Calculated properties

When C2H5 on RuAl(110) with mixed Al/Ru termination (supercell area of 1.01 nm²) is calculated with optB88-vdW//rev-vdW-DF2 (remark: not checked against measurements), the mean formation energy per adsorbate (1.0 per nm², against CH4(g) and H2(g)) is 0.91 eV, the mean formation energy per adsorbate (2.0 per nm², against CH4(g) and H2(g)) is 0.88 eV, the mean formation energy per adsorbate (3.0 per nm², against CH4(g) and H2(g)) is 0.90 eV, the mean formation energy per adsorbate (3.9 per nm², against CH4(g) and H2(g)) is 0.88 eV, the mean formation energy per adsorbate (4.9 per nm², against CH4(g) and H2(g)) is 1.08 eV and the mean formation energy per adsorbate (5.9 per nm², against CH4(g) and H2(g)) is 1.13 eV.

We ran r2SCAN+rVV10 on a surface Pt atom (bonded to 9 Pt, and to Zn of the adsorbate; level with the adsorbate-free surface's top heavy atom; one of 3 alike) beside the adsorbed product of the step ZnEt2 → ZnEt* + Et* on bare Pt(111) (coverage 0.94 per nm²) (remark: the program warned about the relaxation's electronic state; the product may have lower forms) and found that its shortest bond length Pt-Pt is 2.75 Å, its longest bond length Pt-Pt is 2.83 Å and its bond length Pt-Zn (to the adsorbate) is 2.58 Å.

When C_N–B_Al in wurtzite AlN (space group P6_3mc) (charge +2, Cs symmetry, local vibrational mode: the 2nd highest of 2) is calculated with PBEsol at r2SCAN's lattice, the harmonic wavenumber is 1015 cm-1.

When vanadium incorporated on the Ga sublattice in beta-Ga2O3 (Ga site in a shell of 6 O, mean radius 2.00 Å, charge states +1 and 0 with net moments of 1 μB and 2 μB respectively) is calculated with r²SCAN (remark: the host also self-traps holes; such barriers missed their lab check, and real ones can be far lower), the classical capture barrier from the configuration-coordinate curves (hole capture at charge 0) is 0.31 eV and the Marcus capture barrier (hole capture at charge 0) is 0.27 eV.

We ran harmonic transition-state theory on optB88-vdW//rev-vdW-DF2 on the N2O* → N2* + O* step on ruthenium(0001) carrying 1.9 preadsorbed 1,3-cyclohexadiene (chd) molecules per nm² (1.59 nm² cell, chd: 1,3-cyclohexadiene) (remark: the same calculation in rev-vdW-DF2 missed its lab check on clean surfaces' barriers) and found that its log10 of the forward rate constant in s⁻¹ (200 °C) is 12.1, its log10 of the forward rate constant in s⁻¹ (300 °C) is 12.3, its log10 of the forward rate constant in s⁻¹ (400 °C) is 12.5, its log10 of the backward rate constant in s⁻¹ (300 °C, per site at unit coverages) is -13.4 and its log10 of the reaction probability per collision from the gas (300 °C, if the layer doesn't block it) is 0.0.

We ran ωB97M-V/SMD//B3LYP-D4 on the aqueous cleavage of the Si-N bond of Si(NHSiH3)(NH2)2-NHSiH3 (a cluster model of silicon nitride) by HF with H3PO4 (3 further explicit waters, etchant at 1 mol/L, its parts already together, associative path) (remark: this method missed its lab check; the change with temperature is unreliable; probably overstates the barrier, as another protonated group would leave first; ωB97M-V's Si-N barriers are far below those from measured etch rates) and found that its Gibbs energy barrier at 80 °C (largest rise from the reactants or any minimum reached first) is 29.8 kJ/mol, its log10 of the Eyring rate per bond in s⁻¹ (80 °C, 1 mol/L of preassociated etchant) is 8.5, its Gibbs energy barrier at 160 °C (largest rise from the reactants or any minimum reached first) is 34.8 kJ/mol and its log10 of the Eyring rate per bond in s⁻¹ (160 °C, 1 mol/L of preassociated etchant) is 8.8.

When gaseous HfCl2 (name: hafnium dichloride) is calculated with binary-encounter-Bethe (BEB) theory on G0W0 levels//ωB97X-D3(BJ) (remark: not checked against measurements), the peak total electron-impact ionization cross section is 12.1 Å² and the electron energy at the peak of the ionization cross section is 62 eV.

We ran r²SCAN on Hf (space group P6_3/mmc) (tensile axis ∥ [10-10], all other σij = 0) and found that its distance between the Hf-Hf neighbours that the load stretches most (at 0% tensile strain) is 3.194 Å, its distance between the Hf-Hf neighbours that the load stretches most (at 1% tensile strain) is 3.216 Å, its distance between the Hf-Hf neighbours that the load stretches most (at 2.5% tensile strain) is 3.249 Å and its distance between the Hf-Hf neighbours that the load stretches most (at 5% tensile strain) is 3.305 Å.